According to TASK on r2SCAN+rVV10 geometries, a ferroelectric Pca2_1 HfO₂(111) film sandwiched between Ru(0001) electrodes under short-circuit conditions (6 cation planes thick, hcp Ru strained to fit the film, abrupt single-domain model, polarization counted from cubic fluorite, with 1/2 H added for each outermost cation at its top interface, polarized away from the top interface) (remark: not checked against measurements) has an Ez in the film (+z along the out-of-plane polarization) of 0.2 MV/cm. According to r2SCAN+rVV10//rev-vdW-DF2, the reaction Al(C2H5)(dmap)* → Al(dmap)* + C2H5* on Al/Cu-terminated η2-CuAl(001) (axes b < c < a) (dmap: 1-dimethylamino-2-propoxide) (remark: the same calculation in rev-vdW-DF2 missed its lab check) has an activation energy from the adsorbed reactant of 0.81 eV. At the r2SCAN+rVV10 level, the reaction OH* + CF3COOH → O2CCF3* + H2O (surface group's replacement) on hydroxylated monoclinic HfO2(-111), with 2.3 terminal OH and 2.3 bridging OH per nm² (1.31 nm² cell) (remark: not checked against measurements; a barrierless path may exist; a higher saddle may lie on the way; the saddle covers only a later part of the step; the saddle covers only part of the step; the saddle may be that of another motion) shows an Eb,rev referenced to the adsorbed products of 0.32 eV. At the harmonic transition-state theory on r2SCAN+rVV10//rev-vdW-DF2 level, the reaction Al(acac)I* → AlI* + acac* on Al/Cu-terminated θ-CuAl2(101) (acac: acetylacetonate) (remark: the same calculation in rev-vdW-DF2 missed its lab check on barriers) shows a log10 of the forward rate constant in s⁻¹ at 200 °C of 1.4, a log10 of the forward rate constant in s⁻¹ at 300 °C of 3.8, a log10 of the forward rate constant in s⁻¹ at 400 °C of 5.5 and a log10 of the reverse reaction rate per site in s⁻¹ at unit coverages and 300 °C of 7.8. According to RPBE//rev-vdW-DF2, the reaction COH* → CO* + H* on Rh(100) (remark: not checked against measurements) has a reaction energy for separately adsorbed reactants and products of -0.74 eV. At the r2SCAN+rVV10 level, the reaction GeH3C4H9(g) → GeH2C4H9* + H* (dissociative adsorption) at neighbouring atoms of two dimers in one row (bare Si and bare Si) on hydrogen-passivated (2×1) reconstruction of the silicon (001) surface, outside the reaction site (2.36 nm² cell) shows a ΔE_ZPE of adsorption, prior to reaction of 0.00 eV and a difference in zero-point energy between the product and the separated reactants (product minus reactants) of 0.02 eV. According to optB88-vdW on rev-vdW-DF2 geometries, an ordered monolayer of the phosphonic acid C12H27O3P (R-PO(OH)2 → RPO3H* + ½ H2, R = dodecyl) on bare CoSi2(111), ending in a Si-Co-Si trilayer (4.1 molecules per nm², 2 per cell) (remark: not checked against measurements; a proton has passed between the heads, so the equation gives their average form; includes a rearrangement of the surface) has an energy change per molecule on reaction of the gas with the uncoated surface (negative if energy is released) of -3.28 eV. According to transition-state theory on RPBE with PBEsol's prefactor, a Sn adatom on Hf(0001) (remark: the same calculation in r2SCAN+rVV10 missed its lab check on barriers; the slab's magnetism may be an artefact; only a scale, as the barrier is under 3 kT) has a single-path hopping rate in the most favourable direction at 400 °C of 1.1e+11 s⁻¹. At the DFT-r2SCAN level, a Ga atom (bonded to 4 O; 2.93 Å from the defect) at an O vacancy holding two H (charge +2; as one H on metal and a hydroxyl; the missing O was bonded to 2 Ga and 1 Zn; nearest metals Ga at 1.9 Å, Ga at 2.2 Å, Zn at 2.6 Å, Ga at 3.0 Å and Ga at 3.6 Å) in amorphous 1:4:1 indium-gallium-zinc oxide (remark: not checked against measurements; a learned potential made the glass; without the cell's charged background, about 0.2 eV higher per unit of positive charge; with the core hole its sign may differ) shows a ΔEB(Ga 1s, initial state) with respect to the pristine-film Ga average of -0.04 eV and a ΔEB(Ga 1s, initial state) with respect to the same site in the defect-free cell of 0.13 eV. At the HSE06 + transition-state theory with a kT/h prefactor level, an As dangling bond (back-bonded to two Ga) near the Al₂O₃/As-terminated GaAs(001) interface (0.7 Å into the GaAs from interface 1, the upper As-terminated (001) face of GaAs against Al2O3, total charge +1, reaction: As-H + H in a bond of the channel → bare As + H2) (remark: one path at one site in one model; the bonds that change differ from those named; more than one step, with one saddle converged; only one step of a longer route, starting from an intermediate; not checked against measurements) shows a log10 of the reverse-reaction rate per second with zero-point vibrational energy correction, 125 °C of -5.4 and a log10 of the reverse-reaction rate per second with zero-point vibrational energy correction, 400 °C of 2.3. According to DFT-r2SCAN, an extra Co atom in amorphous Al3O3N (charge +3, mean over cells' lowest sites) (remark: a learned potential made the glass) has a Bader charge on the Co atom of 1.30 e and a total spin moment of the cell of 3 μB. According to RPBE ΔSCF on r2SCAN+rVV10 geometries, a C atom (bonded to 3 H and Si; one of 3 alike) of intact adsorbed SiMe3(OH) on bare Cu(111) slab (coverage 1.14 per nm²) (remark: its lab check passed, but had no case like this; the hole is probably overscreened in this small cell) has a BE(C 1s) relative to the Fermi edge with single-line experimental calibration of 284.33 eV. At the r2SCAN on HSE06 geometries level, substitutional Ti on the Hf site neighboring the Si vacancy in hafnon (HfSiO₄) (charge -1, spin 1/2, about C2v symmetry, nucleus: Hf with 8 O at 2.10 to 2.26 Å, 4.78 Å from the atom with the most spin, mean of 2 alike) (remark: the isotropic part lacks core polarization) shows a ¹⁷⁷Hf isotropic hyperfine parameter a_iso of -0.72 MHz and a ¹⁷⁷Hf anisotropic hyperfine parameter b (A∥ = a + 2b) of -0.03 MHz. According to HSE06 on r2SCAN geometries, heavily zinc-doped SiGe (F-43m, 1.5×10²¹ dopant atoms/cm³ on 6.25% of the silicon sites) (ordered alloy, periodic array of neutral dopants, at the undoped r2SCAN lattice, no spin-orbit coupling) (remark: not checked against measurements) has a valence band maximum relative to the Fermi level in the undoped crystal with the same hole density and a uniform neutralising background of 0.686 eV. At the HSE06-D3(BJ) level, the band of the antisymmetric Si-N stretch of NH bonded to two Si (mixed with the Si-O stretch of OH bonded to Si; one mode per cell) at the reacting site before the step O-H* + HfCl4 → O-HfCl3* + HCl on (0001)-oriented β-Si₃N₄ with 6.0 OH and 6.0 NH surface species per nm² (1.5 nm² cell) (remark: not checked against measurements) shows an IR intensity per cell with the field normal to the surface of 36 km/mol. At the r2SCAN ΔSCF level, the S–vacancy pair in cubic C (Fd-3m, no. 227) (charge -2, atom: C with 3 C at 1.51 to 1.52 Å and 1 S at 2.00 Å, 2.0 Å from the defect) (remark: such values missed their lab check; one k-point can split like atoms by about 0.3 eV) shows a C 1s binding energy shift with respect to the pristine bulk of -3.42 eV, an initial-state contribution to the C 1s core-level shift relative to the perfect crystal of -2.90 eV and a screening contribution to the C 1s binding-energy shift with respect to the pristine crystal of -0.52 eV. At the rev-vdW-DF2 level, the band of the Si-N stretch of NH2 bonded to Si (one mode per cell) at the reacting site after the step N-H* + Hf(NEtMe)4 → N-Hf(NEtMe)3* + HNEtMe on (101) surface of α-cristobalite SiO₂ with 4.9 NH₂ groups per nm² (1.6 nm² cell) (remark: not checked against measurements; one of several forms of this termination; the product may have lower forms) shows an IR intensity per cell with the field normal to the surface of 5.2 km/mol. According to harmonic transition-state theory on r2SCAN+rVV10//rev-vdW-DF2, the reaction Ir(EtCp)(cod)* → Ir(cod)* + (EtCp)* on Ir(211) precovered with 1.1 (EtCp) per nm² (1.82 nm² cell, cod: 1,5-cyclooctadiene) (remark: the same calculation in rev-vdW-DF2 missed its lab check on clean surfaces' barriers; the layer rearranges into a higher form than its reference, and a lower one may exist; an adsorbate's ring lies on the surface, and has nearly left its metal; the barrier may be far too high, as the path may not begin at the reactant's lowest pose; the search may have missed a lower arrangement of the layer; the path may rise further; only an estimate, as no saddle converged; may be too fast, as any rise to the separated fragments isn't counted) has a log10 of the forward rate constant in s⁻¹ at 200 °C of -23.1, a log10 of the forward rate constant in s⁻¹ at 300 °C of -16.3 and a log10 of the forward rate constant in s⁻¹ at 400 °C of -11.6. At the r2SCAN on r2SCAN+rVV10 geometries level, an O atom (bonded to C, and to Co of the surface; one of 3 alike) of intact adsorbed W(CO)6 on bare Co(0001) slab (coverage 1.19 per nm²) (remark: at best metastable, as a reacted form is lower) shows an initial-state Bader charge of O (no core hole) of -1.16 e, a net Bader charge of the core-ionized oxygen atom, core-hole charge included of -0.77 e and a screening electrons gained by the adsorbate with the core hole (Bader count, which overstates charge transfer) of 0.90. At the HSE06 on r2SCAN geometries level, In2O3 (Ia-3) with Pb on 6.25% of the In sites (1.9×10²¹ cm⁻³) (periodic array of neutral dopants, site beside 6 O, at the undoped r2SCAN lattice, site symmetry 2, no spin-orbit coupling) (remark: not checked against measurements) shows a calculated Eg (undoped host) of 2.587 eV. According to DFT-PBEsol, a monolayer of NbOI₂-type NbOClI (Cl and I on alternate bridges, with the metals paired across Cl) (in a form with no polar shift, on its own relaxed lattice) (remark: not checked against measurements) has a total energy minus that of the polar form of 2.29 meV per 8-atom cell. At the r2SCAN+rVV10//rev-vdW-DF2 level, the reaction Mo(CH3NCH2)(N(CH3)2)3* → Mo(N(CH3)2)3* + CH3NCH2* on Mo/Si-terminated tetragonal MoSi2(110) (remark: this method puts whole depositions too far uphill) shows a reaction energy for separately adsorbed reactants and products of -0.99 eV. According to transition-state theory on r2SCAN+rVV10, the reaction CH3* → CH2* + H* (decomposition of an adsorbed fragment; the group's H moves to a surface N atom that is three or more bonds from its site, and its C atom bonds to a surface In atom that is two bonds from its site) at two bonded surface atoms (In-CH3 and N-H) on otherwise clean (10-10)-oriented InN surface (1.61 nm² cell) (remark: this method missed its lab check on barriers; its electronic state is in doubt; the path was followed in a higher electronic state) has a log10 k (k in s⁻¹) at 400 °C of 3.8, a log10 k (k in s⁻¹) at 550 °C of 5.4 and a log10 k (k in s⁻¹) at 700 °C of 6.5. At the r2SCAN+rVV10 level, a RuAl/Hf₀.₅Zr₀.₅O₂/RuAl capacitor (polar Pca2_1 (001) film, (110) electrodes, short-circuited) (8 cation planes thick, ordered alloy, CsCl-type RuAl strained to fit the film, abrupt single-domain model, polarization counted from cubic fluorite, with 1/2 N added for each outermost cation at its top interface, polarized toward the top interface, at the interface that the polarization points toward) (remark: not checked against measurements) shows an areal density of contacts between zirconium in the film and ruthenium in the electrode of 6.3 per nm², a d_min(Zr_film–Ru_electrode) of 2.66 Å, a ⟨d⟩ of Zr(film)–Ru(electrode) contacts of 3.09 Å, an areal density of contacts between zirconium in the film and aluminum in the electrode of 6.3 per nm², a d_min(Zr_film–Al_electrode) of 2.78 Å and a ⟨d⟩ of Zr(film)–Al(electrode) contacts of 3.16 Å. According to r2SCAN+rVV10, SiH2(NHtBu)2 adsorbed on bare Pt(111) (coverage 0.60 per nm², intact) (remark: at best metastable, as a reacted form is lower in r2SCAN+rVV10) has a shortest adsorbate–surface H–Pt distance of 2.04 Å, a largest Δr(C–H) upon adsorption of 0.034 Å and a largest Δr(Si–N) upon adsorption of 0.011 Å. According to PW6B95-D3(BJ)//ωB97X-D3(BJ), the gas-phase protonolysis Ti(CH₃CH(CH₃)O)4 + HCOOH → Ti(CH₃CH(CH₃)O)3(HCOO) + CH₃CH(CH₃)OH (remark: the same calculation in ωB97M-V missed its lab check on transition metals' reaction enthalpies) has a 298 K reaction enthalpy of -5.3 kJ mol⁻¹. According to binary-encounter-Bethe (BEB) theory on G0W0 levels//ωB97X-D3(BJ), gaseous Ru(PF3)4 (name: tetrakis(trifluorophosphine)ruthenium) (remark: not checked against measurements) has a total ionisation cross section σ_ion for 10 eV electrons of 0.317 Å², a total ionisation cross section σ_ion for 12 eV electrons of 1.09 Å², a total ionisation cross section σ_ion for 15 eV electrons of 2.50 Å², a total ionisation cross section σ_ion for 20 eV electrons of 6.27 Å², a total ionisation cross section σ_ion for 30 eV electrons of 15.0 Å² and a total ionisation cross section σ_ion for 50 eV electrons of 24.2 Å². According to optB88-vdW//rev-vdW-DF2, O₂ adsorbed on the Al/Ru-terminated RuAl(110) surface (remark: the same calculation in rev-vdW-DF2 missed its lab check; some starts fell apart, so it may be short-lived) has an adsorption energy E_ads (negative = bound) of -2.29 eV and a formation energy ΔEf with respect to gaseous H₂O and H₂ of 2.48 eV. According to RPBE, Au_3/F-TiN(111) (full F layer on the next N sites) (lowest form found, unreacted with the surface) (remark: the same calculation in r2SCAN+rVV10 missed its lab check; rests on an intact structure that is metastable against reacting with the surface; an idealized termination) has an energy per metal atom referenced to the bulk phase of the metal of 1.34 eV and an energy released per atom on forming the adsorbed cluster from free gas-phase atoms (positive if exothermic) of 1.12 eV. At the PBEsol on r2SCAN geometries level, Zr-site Pd in amorphous ZrB₂ (mean over sites) (remark: not checked against measurements; a learned potential made the glass) shows a substitution energy with bulk Pd and bulk Zr as reference states of 1.82 eV. According to r2SCAN on r2SCAN+rVV10 geometries, an F atom (bonded to B, and to Ta of the surface; one of 2 alike) of intact adsorbed BF3 on distorted, bare (100) slab of cubic TaN (coverage 0.65 per nm²) (remark: the thin slab distorts; the surface is metastable, as it has a lower form) has an initial-state Bader charge of F (no core hole) of -0.82 e, a net Bader charge of the core-ionized fluorine atom, core-hole charge included of -0.06 e and a screening electrons gained by the adsorbate with the core hole (Bader count, which overstates charge transfer) of 0.27. At the DFT-r2SCAN level, a Ga atom (bonded to 4 O; 3.59 Å from the defect) at interstitial H (charge -1; as a hydroxyl; nearest metals Ga at 2.3 Å, Zn at 2.6 Å, Zn at 2.7 Å, Ga at 2.7 Å and Ga at 3.4 Å) in amorphous Ga-Zn oxide (Ga:Zn = 1:5) (remark: such values missed their lab check; a learned potential made the glass; metals trap two of the electrons, and in HSE06 such forms are almost never as stable as charge +1) shows a ⁷¹Ga quadrupolar coupling constant C_Q of -17.6 MHz and a ηQ of 0.88.